Simulation summary

[r2SCAN meta-GGA] intermetallic CaPd3 [R-3m]: mass density = 8.16 g/cm³, energy above the convex hull of competing phases = -12 meV per atom, atomisation energy per atom = 4.17 eV atom⁻¹, electronic DOS g(EF) = 0.74 per eV per atom
[r2SCAN meta-GGA] lanthanum rhodium oxide LaRhO3 [R-3c]: mass density = 7.77 g/cm³, energy above the convex hull of competing phases = 20 meV per atom, atomisation energy per atom = 5.95 eV atom⁻¹; vs measured: LaRhO3 (perovskite, Pnma): density 7.866 g/cm³ (from unit-cell volume)
[r2SCAN meta-GGA] barium copper oxide Ba4Cu2O7 [C2/m]: mass density = 6.29 g/cm³, atomisation energy per atom = 4.81 eV atom⁻¹, electronic DOS g(EF) = 0.255 per eV per atom
[r2SCAN meta-GGA] LuInO3 [R-3]: mass density = 8.45 g/cm³, energy above the convex hull of competing phases = 46 meV per atom, atomisation energy per atom = 5.82 eV atom⁻¹; vs measured: LuInO3 (P63cm): density 8.3 g/cm³
[optB86b-vdW] Si2O3Cl2 [C2]: mass density = 1.93 g/cm³, energy above the convex hull of competing phases = 33 meV per atom
[r2SCAN+rVV10] InZrTe2 [R3m]: mass density = 6.57 g/cm³, energy above the convex hull of competing phases = 68 meV per atom, atomisation energy per atom = 4.13 eV atom⁻¹, electronic DOS g(EF) = 0.59 per eV per atom
[r2SCAN+rVV10] Ba2PbB6O12 [R-3]: mass density = 4.48 g/cm³, energy above the convex hull of competing phases = 23 meV per atom, atomisation energy per atom = 6.50 eV atom⁻¹
[DFT (PBE)] intermetallic LaZr2Mo6 [P-3m1]: mass density = 8.62 g/cm³, atomisation energy per atom = 6.02 eV atom⁻¹, electronic DOS g(EF) = 0.78 per eV per atom
[r2SCAN meta-GGA] intermetallic Pt2CuGa [P4/mmm]: mass density = 15.54 g/cm³, energy above the convex hull of competing phases = 57 meV per atom, atomisation energy per atom = 4.98 eV atom⁻¹, electronic DOS g(EF) = 0.22 per eV per atom
[r2SCAN meta-GGA] intermetallic LaPt3 [Pm-3m]: mass density = 16.07 g/cm³, energy above the convex hull of competing phases = 141 meV per atom, atomisation energy per atom = 6.13 eV atom⁻¹, electronic DOS g(EF) = 0.58 per eV per atom
[r2SCAN meta-GGA] Cs2Na3InO4 [Ibam]: mass density = 4.34 g/cm³, energy above the convex hull of competing phases = 45 meV per atom, atomisation energy per atom = 3.32 eV atom⁻¹
[r2SCAN meta-GGA] cesium lithium yttrium oxide CsLiY2O4 [P2/m]: mass density = 5.02 g/cm³, energy above the convex hull of competing phases = 63 meV per atom, atomisation energy per atom = 5.70 eV atom⁻¹
[DFT (PBE)] CsIrSi [P4/nmm]: mass density = 5.46 g/cm³, energy above the convex hull of competing phases = 55 meV per atom, atomisation energy per atom = 4.60 eV atom⁻¹, electronic DOS g(EF) = 0.51 per eV per atom
[r2SCAN meta-GGA] samarium rhodium silicide Sm2RhSi2 [C2/m]: mass density = 7.39 g/cm³, electronic DOS g(EF) = 0.422 per eV per atom
[r2SCAN meta-GGA] Ba3Zn6Si4TeO20 [C2/m]: mass density = 5.03 g/cm³, energy above the convex hull of competing phases = -12 meV per atom, atomisation energy per atom = 5.18 eV atom⁻¹; vs measured: Ba3Zn6Si4TeO20 (monoclinic): density 5.025 g/cm³ (X-ray)
[r2SCAN+rVV10] ThGe2 [P6/mmm]: mass density = 9.27 g/cm³, energy above the convex hull of competing phases = 128 meV per atom, atomisation energy per atom = 5.41 eV atom⁻¹, electronic DOS g(EF) = 0.48 per eV per atom; vs measured: ThGe2 (ZrSi2 type, Cmcm): density 8.66 g/cm³ (X-ray)
[r2SCAN meta-GGA] Ta3BeB5 [P-62m]: mass density = 11.98 g/cm³, energy above the convex hull of competing phases = 15 meV per atom, atomisation energy per atom = 7.24 eV atom⁻¹, electronic DOS g(EF) = 0.20 per eV per atom
[r2SCAN meta-GGA] Ca2GaON [P4/nmm]: mass density = 3.99 g/cm³, energy above the convex hull of competing phases = 12 meV per atom, atomisation energy per atom = 4.72 eV atom⁻¹, electronic DOS g(EF) = 0.08 per eV per atom
[r2SCAN+rVV10] AuThNTe [P4/nmm]: mass density = 11.01 g/cm³, atomisation energy per atom = 5.61 eV atom⁻¹
[r2SCAN meta-GGA] intermetallic LaAl2 [P6/mmm]: mass density = 4.15 g/cm³, atomisation energy per atom = 4.22 eV atom⁻¹, electronic DOS g(EF) = 0.525 per eV per atom; vs measured: LaAl2 (Fd-3m): density 4.74 g/cm³ (X-ray density)
[r2SCAN+rVV10] magnesium indium aluminum oxide MgInAlO4 [P2/m]: mass density = 4.95 g/cm³, atomisation energy per atom = 5.54 eV atom⁻¹
[r2SCAN meta-GGA] sodium aluminum germanide NaAlGe [P4/nmm]: mass density = 3.22 g/cm³, energy above the convex hull of competing phases = -120 meV per atom, atomisation energy per atom = 3.11 eV atom⁻¹, electronic DOS g(EF) = 0.10 per eV per atom
[r2SCAN+D4] TiOF [P21/c]: mass density = 4.02 g/cm³, energy above the convex hull of competing phases = 18 meV per atom; vs measured: TiOF (rutile, P42/mnm): density 4.22 g/cm³ (X-ray density, X-ray cell)
[r2SCAN+rVV10] BeCN2 [Cmc21]: mass density = 2.48 g/cm³, energy above the convex hull of competing phases = 39 meV per atom, atomisation energy per atom = 5.90 eV atom⁻¹
[r2SCAN+rVV10] Cs2Ag3Te2F [C2/m]: mass density = 6.08 g/cm³, energy above the convex hull of competing phases = 27 meV per atom, atomisation energy per atom = 3.18 eV atom⁻¹
[r2SCAN meta-GGA] intermetallic GdNi5 [P6/mmm]: mass density = 9.35 g/cm³, energy above the convex hull of competing phases = -37 meV per atom, atomisation energy per atom = 4.82 eV atom⁻¹, electronic DOS g(EF) = 0.71 per eV per atom; vs measured: density 9.07 g/cm³ (CaCu5 type, X-ray density from lattice constants)
[r2SCAN+rVV10] CsCuThTe3 [Cmcm]: mass density = 6.25 g/cm³, energy above the convex hull of competing phases = -42 meV per atom, atomisation energy per atom = 4.32 eV atom⁻¹
[r2SCAN+rVV10] CaBeF4 [I41/a]: mass density = 3.24 g/cm³, atomisation energy per atom = 5.54 eV atom⁻¹
[r2SCAN meta-GGA] scheelite-type CsReO4: mass density = 4.95 g/cm³, energy above the convex hull of competing phases = -200 meV per atom, atomisation energy per atom = 5.32 eV atom⁻¹; vs measured: CsReO4 (orthorhombic H0_4, Pnma): density 4.99 g/cm³
[vdW-DF-cx] calcite-type InBO3: mass density = 5.47 g/cm³, energy above the convex hull of competing phases = -76 meV per atom
[r2SCAN meta-GGA] strontium magnesium germanide SrMgGe [Pnma]: mass density = 3.96 g/cm³, energy above the convex hull of competing phases = 11 meV per atom, atomisation energy per atom = 3.09 eV atom⁻¹
[r2SCAN+rVV10] KLaPt4 [R-3m]: mass density = 13.51 g/cm³, energy above the convex hull of competing phases = 17 meV per atom, atomisation energy per atom = 5.72 eV atom⁻¹, electronic DOS g(EF) = 0.53 per eV per atom